Computed values

| Compound | Space group | System | Functional | Remark | Ionization energy [eV] |
|---|---|---|---|---|---|
| strontium magnesium zinc fluoride SrMgZn2F8 | Cmmm | (010) facet, 3.5 Å film | HSE06 | - | 8.24 |
| As2SeTe2 | - | neutral Te-on-Se antisite (Te_{Se}) in a sheet, 60-atom cell | r²SCAN | - | 5.01 |
| Rb2Te5 | C2/m | (110) surface, 6.7 Å film | rMS-RPBEl | - | 3.70 |
| indium bismuth sulfide InBiS | C2/m | two-dimensional crystal, 2 layers | MS-PBEl | - | 4.68 |
| CdGeK2Se4 | - | film with its surfaces parallel to the (100) planes, about 8 Å thick (on the ordered crystal's own axes) | HSE06 | - | 6.05 |
| rubidium potassium silver antimonide Rb3K2AgSb2 | R-3m | (11-20) facet, 9.1 Å film | HSE06 | - | 2.86 |
| GaVO4 | Cmcm | (110) surface, 4.6 Å film | HSE03 | - | 9.35 |
| (100) GeHfO4 surface | I41/amd | 10.0 Å film | HSE12s | - | 8.68 |
| (010) Hg3Se2Te surface | Cc | 6.7 Å film | HSE06 | - | 5.60 |
| AsSeCl | C2/m | sheet, 1 layer | rVV10 | - | 6.20 |
| (11-20) delafossite AgO2Sc surface | - | 4.8 Å film | HSE06 | - | 5.44 |
| Cd3Zn2S2Se3 | R3m | (11-20) surface, 6.1 Å film | optPBE-vdW | - | 5.93 |
| (100) IKO3 surface | P21/m | 8.3 Å film | SCAN | - | 6.57 |
| strontium copper bismuth sulfide SrCuBiS3 | P21/m | (010) facet, 7.9 Å film | PBEsol | - | 4.63 |
| Cd3HgTe4 | P3m1 | (11-20) surface, 9.2 Å film | PBEsol | - | 5.31 |
| FrCdI3 | C2/m | (110) surface, 17.4 Å film | MS1 | - | 6.27 |
| (100) As4Ga5P surface | Imm2 | 4.0 Å film | r²SCAN | - | 5.53 |
| B3P2As | P3m1 | (11-20) surface, 6.5 Å film | HSE06 | - | 6.13 |
| Hf3TiS4Se4 | Cm | sheet, 2 layers | LDA | - | 5.83 |
| WMoS3Te | Pm | sheet, 2 layers | TASK | - | 5.91 |
| PtTeCl2 | P-1 | sheet, 2 layers | vdW-DF-cx | - | 6.87 |
| KBH4 | P42/nmc | (001) surface, 9.8 Å film | r²SCAN | - | 6.95 |
| (10-10) AsGa6P5 surface | P31m | 5.8 Å film | PBEsol | - | 5.59 |
| copper chromium sulfide Cu2CrS4 | P-42m | two-dimensional crystal, 1 layer | LDA | - | 5.68 |
| (100) AsIrSb surface | P21/c | 11.6 Å film | HSEsol | - | 5.04 |
| tin hafnium fluoride Sn2HfF8 | - | neutral Sn vacancy (V_{Sn}) in a sheet, 33-atom cell | HSE06 | doubtful | 8.03 |
| (11-20) As2Ga5N2Sb surface | R3m | 7.4 Å film | TM | - | 4.91 |
| Hf2TiS4Se2 | - | sheet | LDA | - | 5.96 |
| tin platinum sulfide SnPt3S8 | - | two-dimensional crystal | HSE06 | - | 6.82 |
| lead cadmium telluride Pb4CdTe5 | - | film with its surfaces parallel to the (100) planes, about 8 Å thick ({322} on the underlying cubic axes), with S for the outermost Te | PBEsol+D3(BJ) | - | 4.59 |
| cadmium manganese bromide CdMn2Br6 | P-31m | two-dimensional crystal, 1 layer | rVV10 | - | 6.21 |
| scandium niobium oxide ScNbO4 | C2/m | (110) facet, 3.7 Å film | HISS+SOC | - | 8.74 |